Calculated properties

According to PBEsol, ZnGa2SnN4 (space group I-4) has a directionally averaged hole effective mass (harmonic mean) of 0.229 mₑ, a modulus of rigidity (Hill average) of 84.58 GPa, a Hill Young's modulus EH of 217.3 GPa, a second-order elastic constant C11 of 234.9 GPa and a second-order elastic constant C12 of 138.0 GPa.